DFT results

compound & space group & case & functional & remark & formation energy [eV] \\
\hline
CsTiO$_{6}$I & P312 & neutral oxygen self-interstitial, 27-atom cell, chemical potentials of the pure elements & r2SCAN & - & 0.9 \\
YCu$_{4}$P$_{2}$ & P4$_{2}$/mnm & neutral phosphorus-on-copper antisite defect, 28-atom cell, chemical potentials of the pure elements & PET-OMAD-S (machine-learned potential) & - & 1.4 \\
La$_{5}$GeSe$_{4}$ & I4/m & neutral missing lanthanum atom (next to 2 Ge and 4 Se), 30-atom cell, chemical potentials of the pure elements & PBEsol & - & 3.6 \\
Ca$_{3}$Pd$_{2}$Ag & P4/mmm & neutral missing palladium atom, 24-atom cell, chemical potentials of the pure elements & MACE-MPA-0 (machine-learned potential) & - & 1.3 \\
ordered In$_{0.5}$Al$_{0.5}$As$_{0.25}$Sb$_{0.75}$ & P1 & neutral arsenic-on-antimony antisite defect (next to 3 Al and 1 In), 32-atom cell, chemical potentials of the pure elements & PET-OMat-S (machine-learned potential) & - & -0.4 \\
Fe5Al2Si & Fmmm & neutral Si-on-Al antisite, 32-atom cell, from the pure elements & PBEsol & - & -0.4 \\
ordered WS$_{0.5}$Te$_{1.5}$ & Pmn2$_{1}$ & neutral missing tungsten atom (next to 6 Te), 24-atom cell, chemical potentials of the pure elements & rVV10 & - & 1.8 \\
CaZnIn & Pnma & neutral missing indium atom, 24-atom cell, chemical potentials of the pure elements & MS-B86bl & doubtful: it includes the strain energy of another functional's geometry & 1.6 \\
TiNbMoCo & F$\bar{4}$3m & neutral missing cobalt atom, 32-atom cell, chemical potentials of the pure elements & PBEsol & - & 2.7 \\
Ti$_{2}$NbTa$_{2}$C$_{5}$ & R$\bar{3}$m & neutral missing tantalum atom, 40-atom cell, chemical potentials of the pure elements & mBEEF & doubtful: it includes the strain energy of another functional's geometry & 5.4 \\
Y$_{2}$Pt$_{6}$P & C2/m & neutral missing platinum atom (next to 1 P), 36-atom cell, chemical potentials of the pure elements & PBEsol & - & 1.8 \\
V$_{3}$P & I$\bar{4}$ & neutral carbon interstitial defect, 32-atom cell, chemical potentials of the pure elements & vdW-DF2 & doubtful: it includes the strain energy of another functional's geometry & 1.8 \\
Rb$_{2}$Ni$_{3}$S$_{4}$ & Fmmm & neutral missing sulfur atom, 36-atom cell, chemical potentials of the pure elements & r2SCAN+rVV10 & - & 2.7 \\
Hf$_{2}$NbVN$_{4}$ & Cm & neutral missing nitrogen atom (next to 4 Hf, 1 Nb and 1 V), 32-atom cell, chemical potentials of the pure elements & OFR2 & doubtful: it includes the strain energy of another functional's geometry & 3.6 \\
Cs$_{2}$PdH$_{2}$ & Pnnm & neutral missing hydrogen atom, 30-atom cell, chemical potentials of the pure elements & PBEsol & - & 1.4 \\
TiS$_{2}$ & I4/m & neutral missing sulfur atom (site 2 of 2), 36-atom supercell, S-rich conditions & SevenNet-0+D3(BJ) (machine-learned potential) & - & 1.9 \\
MnAu$_{2}$ & Pnma & neutral helium interstitial defect, 24-atom supercell, Au-rich conditions & PBEsol & - & 3.2 \\
Pd$_{3}$Sb$_{2}$S$_{2}$ & I2$_{1}$3 & neutral boron interstitial defect, 28-atom cell, chemical potentials of the pure elements & PBEsol & - & 1.7 \\
Co$_{2}$NiCuAl$_{4}$ & P4/mmm & neutral nickel-on-copper antisite defect, 32-atom cell, chemical potentials of the pure elements & r2SCAN & doubtful: it includes the strain energy of another functional's geometry & -1.0 \\
Sr$_{2}$LaTaO$_{6}$ & P2$_{1}$/c & neutral missing oxygen atom (site 1 of 3), 40-atom cell, chemical potentials of the pure elements & r2SCAN+D3(BJ)-ATM & doubtful: it includes the strain energy of another functional's geometry & 7.0 \\
Ti$_{2}$V$_{11}$ & R$\bar{3}$m & neutral missing titanium atom, 52-atom supercell, V-rich conditions & PBEsol & - & 4.0 \\
ordered Hf$_{0.5}$Ti$_{1.5}$C & P6$_{3}$/mmc & neutral hafnium-on-titanium antisite defect (3-fold site), 48-atom cell, chemical potentials of the pure elements & r2SCAN+SOC & doubtful: it includes the strain energy of another functional's geometry & 0.1 \\
YSc4InN6 & P3m1 & neutral N vacancy (site 1 of 6), 36-atom cell, from the pure elements & PET-MAD-S 1.6+D3(BJ) (machine-learned potential) & - & 4.4 \\
MgPtPdAg & Pmmm & neutral palladium-on-magnesium antisite defect, 32-atom cell, chemical potentials of the pure elements & PBEsol & - & 1.8 \\